Calculated properties

compound  symmetry  theory  result
Fe2Lu5B2C5  Cmmm  PBE  V/N 13.3 Å3/atom
Al3Cu  P4/mmm  LDA  longitudinal sound speed in the polycrystalline material 6.407 km/s; S-wave velocity of the polycrystalline material 3.577 km/s; θD^el 489.2 K